Q: What does HISS give for the (100) surface of YRh2Zn2 intermetallic (P4/mbm, no. 127) (film 10.8 angstroms in thickness)?
A: The density of states within about 0.2 eV of the Fermi energy is 0.341 states/eV per atom.

Task: estimate the r2SCAN+rVV10 result for Sc5Pt4Zn (P4/mmm).
Answer: density of states within about 0.2 eV of the Fermi energy 0.502 states/eV per atom

Q: What does HSE06 give for the (110) surface of Pd2AgSb (palladium silver antimonide) (Fm-3m, no. 225) (film 6.8 angstroms in thickness) (remark: doubtful)?
A: The density of states within about 0.2 eV of the Fermi energy is 0.339 states/eV per atom.

Task: estimate the LDA result for the (100) surface of Ti2IrSi2 (titanium iridium silicide) (P4/mbm, no. 127) (film 9.1 angstroms in thickness).
Answer: density of states within about 0.2 eV of the Fermi energy 0.543 states/eV per atom

Task: estimate the r2SCAN+rVV10 result for Pd6Ge2As (P-62m, no. 189).
Answer: density of states within about 0.2 eV of the Fermi energy 0.181 states/eV per atom

Q: What does HSE06 give for a slab model of the (0001) surface of TaAlSi (tantalum aluminum silicide) (roughly 11 Å in thickness, outermost Al sites occupied by In)?
A: The density of states within about 0.2 eV of the Fermi energy is 0.241 states/eV per atom.

Q: What does r²SCAN give for the (0001) surface of PdCu3Ga3 intermetallic (P63/m, no. 176) (film 10.4 angstroms in thickness)?
A: The density of states within about 0.2 eV of the Fermi energy is 0.381 states/eV per atom.

Task: estimate the HSE06 result for Au3Cu2 (I4/mmm).
Answer: density of states within about 0.2 eV of the Fermi energy 0.230 states/eV per atom

Task: estimate the HSE06 result for the (110) surface of Sc3Au2Cu intermetallic (P4/mmm, no. 123) (film 7.0 angstroms in thickness).
Answer: density of states within about 0.2 eV of the Fermi energy 0.597 states/eV per atom

Task: estimate the OFR2 result for Y2PtAs2 (P63mc).
Answer: density of states within about 0.2 eV of the Fermi energy 0.094 states/eV per atom

Task: estimate the r²SCAN result for the (10-11) surface of PtAg2 (P-3m1) (4.6 Å film).
Answer: density of states within about 0.2 eV of the Fermi energy 0.447 states/eV per atom

Task: estimate the HSE03 result for the (100) surface of Hf3Sb (hafnium antimonide) (I-4, no. 82) (film 11.1 angstroms in thickness).
Answer: density of states within about 0.2 eV of the Fermi energy 0.500 states/eV per atom

Q: What does r²SCAN give for the (100) surface of Cu3Ge (copper germanide) (I4/mmm, no. 139) (film 3.7 angstroms in thickness)?
A: The density of states within about 0.2 eV of the Fermi energy is 0.346 states/eV per atom.

Task: estimate the PBEsol result for Y2Pd2In intermetallic (P4/mbm, no. 127) (remark: doubtful).
Answer: density of states within about 0.2 eV of the Fermi energy 0.481 states/eV per atom

Task: estimate the HSE06 result for the (110) surface of TaW2Mo intermetallic (P4mm, no. 99) (film 6.7 angstroms in thickness).
Answer: density of states within about 0.2 eV of the Fermi energy 0.757 states/eV per atom

Q: What does SG4 give for PtHg intermetallic (P4/mmm, no. 123)?
A: The density of states within about 0.2 eV of the Fermi energy is 0.274 states/eV per atom and the avg. Fermi velocity v_F is 10.28 10⁵ m/s.

Task: estimate the PBEsol result for the (001) surface of V7Mo2 intermetallic (C2/m, no. 12) (film 8.5 angstroms in thickness).
Answer: density of states within about 0.2 eV of the Fermi energy 1.412 states/eV per atom

Task: estimate the r2SCAN+SOC result for the (10-10) surface of Sc3RuPt2 intermetallic (P-3m1, no. 164) (film 7.9 angstroms in thickness).
Answer: density of states within about 0.2 eV of the Fermi energy 0.535 states/eV per atom

Q: What does r2SCAN+SOC give for the (110) surface of TiV2Ir (Ama2) (7.8 Å film)?
A: The density of states within about 0.2 eV of the Fermi energy is 1.153 states/eV per atom.

Task: estimate the r²SCAN result for the (110) surface of VO2(R) (film 12.8 angstroms in thickness).
Answer: density of states within about 0.2 eV of the Fermi energy 0.291 states/eV per atom, DOS spin polarization near E_F 100 % and highest spin magnetic moment among all atomic sites 1.087 μ_B

Task: estimate the HSE06 result for the (010) surface of NbRu3Ni2Al4 intermetallic (Amm2, no. 38) (film 4.2 angstroms in thickness) (remark: doubtful).
Answer: density of states within about 0.2 eV of the Fermi energy 0.402 states/eV per atom

Task: estimate the r2SCAN+rVV10 result for NiSr2O3Cl(100) (P4/nmm, no. 129) (film 9.5 angstroms in thickness).
Answer: density of states within about 0.2 eV of the Fermi energy 0.163 states/eV per atom, DOS spin polarization near E_F 64.07 % and highest spin magnetic moment among all atomic sites 1.001 μ_B

Task: estimate the r²SCAN result for the (110) surface of La8Zn intermetallic (I4/mmm, no. 139) (film 7.5 angstroms in thickness).
Answer: density of states within about 0.2 eV of the Fermi energy 1.347 states/eV per atom

Task: estimate the MVS result for the (010) surface of AgAuS2 (silver gold sulfide) (C2/m, no. 12) (film 3.6 angstroms in thickness).
Answer: density of states within about 0.2 eV of the Fermi energy 0.701 states/eV per atom